First-principles data

formula  symmetry  theory  remark  alloy formation enthalpy from the Fm-3m parent compounds CoAl2 and CoGa2 [meV/atom]
Co4Al3Ga5  P-43m  DFT-r2SCAN  doubtful  -9.266
Co2AlGa3  Pn-3m  DFT-HSE06  doubtful: it includes the strain energy of another functional's geometry  -3.871